Cu/Cu(111), single adatom at an A-type step with alternating Cu and Ag edge atoms by transition-state theory on r2SCAN+rVV10 (remark: this method missed its lab check on barriers; the added element's arrangement is assumed) => edge-diffusion jump rate per path along the base of the step at 25 °C 2.9e+07 s⁻¹, edge-diffusion jump rate per path along the base of the step at 100 °C 2.9e+08 s⁻¹, edge-diffusion jump rate per path along the base of the step at 250 °C 4.2e+09 s⁻¹, edge-diffusion jump rate per path along the base of the step at 400 °C 1.8e+10 s⁻¹